DFT results

Formula & Method & Remark & Result \\
\hline
NaBr (110)/RbO (011), lattice match 3 & r2SCAN+rVV10 & - & work of separation 0.246 J/m²; shortest distance across 2.21 Å; interface dipole 0.665 eV \\
ZnSiN2 (010)/cubic BN (110), lattice match 2 & r2SCAN+rVV10 & - & work of separation 0.996 J/m²; shortest distance across 1.49 Å; interface dipole -0.222 eV \\
Pd7Se2 (10-1)/MoO3 (100) & r2SCAN+rVV10 & this method failed a lab check: work of separation & work of separation 0.686 J/m² \\
Ag (100)/tetragonal PbTiO3 (100) & r2SCAN+rVV10 & this method failed a lab check: work of separation & work of separation 1.07 J/m² \\
Fm-3m NaBr(110) on Immm CsS(011), fit 2 & r2SCAN+rVV10 & - & work of separation 0.320 J/m²; shortest distance across 2.93 Å; interface dipole 1.40 eV \\
GaGeTe (0001)/Ge2As2Te5 (0001) & r2SCAN+rVV10 & - & work of separation 0.291 J/m²; shortest distance across 4.05 Å; interface dipole -0.0488 eV \\
MgSiAs2 (101)/ZnSe (110) & r2SCAN+rVV10 & - & work of separation 0.715 J/m²; shortest distance across 2.36 Å; interface dipole -0.0357 eV \\
Ru (10-11)/MgO (100), lattice match 2 & r2SCAN+rVV10 & this method failed a lab check: work of separation & work of separation 0.974 J/m² \\
F-43m CdS(110) on F-43m GaAs(110) & r2SCAN+rVV10 & - & work of separation 1.43 J/m²; shortest distance across 2.34 Å; interface dipole 0.0563 eV \\
cubic TaN (100)/Sr3Ti2O7 (001) & r2SCAN+rVV10 & this method failed a lab check: work of separation & work of separation 0.992 J/m² \\
W (110) bonded to TaN-terminated Ta2N (11−21) & r2SCAN+rVV10 & - & work of separation 4.86 J/m²; work of adhesion (at most twice the metal's surface energy) 4.86 J/m²; contact angle 75.9 degrees; spacing 2.28 Å \\
CaTe (100)/SrCaSn (100) & r2SCAN+rVV10 & - & work of separation 0.481 J/m²; shortest distance across 3.22 Å; interface dipole 0.383 eV \\
YP (100)/SrSnO3 (010) & r2SCAN+rVV10 & this method failed a lab check: work of separation & work of separation 2.45 J/m² \\
SrAl4O7 (110)/CaAl4O7 (110), lattice match 2 & r2SCAN+rVV10 & - & work of separation 3.46 J/m²; shortest distance across 1.73 Å; interface dipole -0.488 eV \\
NiAs (10-10)/HfN (100) & r2SCAN+rVV10 & - & work of separation 1.93 J/m²; shortest distance across 2.63 Å; contact potential 2.86 eV \\
Cr2O3 (01-12)/4H SiC (11-20) & r2SCAN+rVV10 & - & work of separation 3.38 J/m²; shortest distance across 1.74 Å; interface dipole -1.18 eV \\
Fm-3m Cu(110) on Fm-3m Co(110), fit 3 & r2SCAN+rVV10 & - & work of separation 4.73 J/m²; shortest distance across 2.50 Å; contact potential -0.0393 eV \\
Fm-3m Mg2Si(111) on C2/m MnPS3(001) & r2SCAN+rVV10 & - & work of separation 0.434 J/m²; shortest distance across 2.54 Å; interface dipole -1.28 eV \\
hexagonal NbN (10-10)/Nb2Se (001) & r2SCAN+rVV10 & - & work of separation 1.25 J/m²; shortest distance across 2.13 Å; contact potential 1.87 eV \\
Ti5Te4 (110)/hexagonal BN (0001) & r2SCAN+rVV10 & this method failed a lab check: work of separation & work of separation 0.332 J/m² \\
hexagonal BN (0001)/Li2AgSb (110) & r2SCAN+rVV10 & - & work of separation 0.316 J/m²; shortest distance across 2.29 Å; interface dipole -1.23 eV \\
Pnma SnS(100) on P63mc CdS(10-10) & r2SCAN+rVV10 & - & work of separation 0.386 J/m²; shortest distance across 2.77 Å; interface dipole -0.862 eV \\
I4/mmm MoSi2(001) on P63mc AlN(10-10) & r2SCAN+rVV10 & this method failed a lab check: work of separation & work of separation 2.60 J/m² \\
P-3m1 ZrS2(0001) on Cmcm InVO4(010) & r2SCAN+rVV10 & - & work of separation 0.392 J/m²; shortest distance across 2.12 Å; interface dipole -0.363 eV \\
TaO2 (110)/cubic ZnS (110) & r2SCAN+rVV10 & this method failed a lab check: work of separation & work of separation 0.418 J/m² \\
TiB (101)/Li3Sb (111) & r2SCAN+rVV10 & this method failed a lab check: work of separation & work of separation 2.07 J/m² \\
Na (110) bonded to V-terminated V2AlC (0001) & r2SCAN+rVV10 & - & work of separation 1.47 J/m²; work of adhesion (at most twice the metal's surface energy) 0.526 J/m²; contact angle 0 degrees; spacing 2.79 Å \\
PbO (100)/NdBO3 (011) & r2SCAN+rVV10 & - & work of separation 0.408 J/m²; shortest distance across 2.76 Å; interface dipole 0.414 eV \\
As2Te3 (201)/CsAu (110) & r2SCAN+rVV10 & - & work of separation 0.326 J/m²; shortest distance across 2.93 Å; interface dipole 0.869 eV \\
TiPtSn (110)/hexagonal BN (0001) & r2SCAN+rVV10 & - & work of separation 0.369 J/m²; shortest distance across 3.33 Å; interface dipole 0.749 eV \\
Pd2B (010)/MgSb2O6 (100) & r2SCAN+rVV10 & this method failed a lab check: work of separation & work of separation 3.21 J/m² \\
NdOCl (001)/CdTe (100) & r2SCAN+rVV10 & - & work of separation 0.211 J/m²; shortest distance across 2.93 Å; interface dipole -0.243 eV \\